In2SbAsSe3Te3, sheet, with the lattice vectors of Bi2SbAsSe3Te3 by PBEsol -> mean NN distance 2.727 Å, thickness excluding van der Waals radii 6.801 Å, mean bond length between the In site and its 6 nearest neighbours 2.938 Å